Computed values

Hf3PtSe8 (#1) (P1 order) was studied in rev-vdW-DF2 (remark: doubtful: a label or description may not fit the structure that was computed), where its energy relative to the C2/m order equals 21.88 meV/atom.
Within BEEF-vdW, Nb7Ni (Im-3m) is found to have a Poisson's ratio (Hill average) of 0.349, a longitudinal speed of sound in a polycrystal of 5.372 km/s, a transverse speed of sound in a polycrystal of 2.588 km/s and an elastic Debye temperature of 334.9 K.
Within PBEsol, Ta5WMo4 (#123) is found to have a density of states within about 0.2 eV of the Fermi level of 0.693 states/eV per atom.
Fe2Pt3Ni2 (R3m) was studied in MACE-MPA-0 (machine-learned potential), where its elastic constant C44 equals 61.80 GPa, its Poisson's ratio (Hill average) equals 0.341, its longitudinal speed of sound in a polycrystal equals 4.686 km/s, its transverse speed of sound in a polycrystal equals 2.301 km/s and its elastic Debye temperature equals 322.1 K.
K2MgCl2Br2 (#139) was studied in vdW-DF-cx, where its volume equals 29.2 Å³/atom.
Within r2SCAN, CaAl2Te4 (I422) (+3% biaxial strain in the (110) plane) is found to have a volume of 33.5 Å³/atom.
Within HSE06, Ag4ScGaB2S8 (#5) is found to have a density of 4.390 g/cm³, a mean distance to the nearest neighbour of 2.140 Å, a lattice constant a of 7.892 Å, a lattice constant b of 9.989 Å, a lattice constant c of 7.909 Å and a β of the conventional cell of 90.31 °.
ZrSe2 (R-3m) was studied in PET-OMat-S+D3(BJ) (machine-learned potential), where its bulk modulus equals 37 GPa.